DFT results

According to MS-PBEl, RhNbO4 (Cmmm) has a density of states within about 0.2 eV of the Fermi level of 0.135 states/eV per atom. At the HISS+SOC level, WRu3 (Pmm2) shows a density of states within about 0.2 eV of the Fermi level of 0.620 states/eV per atom and a mean Fermi velocity of 5.520 10⁵ m/s. At the r²SCAN level, SrGa5 (P6/mmm) shows a density of states within about 0.2 eV of the Fermi level of 0.384 states/eV per atom, a Drude plasma energy (mean over directions) of 6.883 eV, a Drude plasma energy (in the basal plane) of 7.906 eV, a Drude plasma energy (along c) of 4.136 eV, a resistivity times mean free path, ρλ (mean over directions) of 10.93 10⁻¹⁶ Ω m² and a resistivity times mean free path, ρλ (in the basal plane) of 8.764 10⁻¹⁶ Ω m². According to N12, C2Sc2W (#15) has a density of states within about 0.2 eV of the Fermi level of 0.457 states/eV per atom. At the MS-B86bl level, zinc monoxide (ZnO) (#131) shows a density of states within about 0.2 eV of the Fermi level of 0.050 states/eV per atom. According to DFT-LDA, AgAuCa2 (#123) has a density of states within about 0.2 eV of the Fermi level of 0.644 states/eV per atom and a mean Fermi velocity of 6.580 10⁵ m/s. According to DFT-LDA, Cd3Mg2Te5 (#166) has a density of states within about 0.2 eV of the Fermi level of 0.340 states/eV per atom. According to DFT-LDA, NbMo (Imma) has a density of states within about 0.2 eV of the Fermi level of 0.576 states/eV per atom, a mean Fermi velocity of 6.919 10⁵ m/s, a shear modulus (Hill average) of 89.41 GPa, a Young's modulus (Hill average) of 238.7 GPa, an energy relative to the CsCl type structure of 10.38 meV/atom and a Poisson's ratio (Hill average) of 0.335.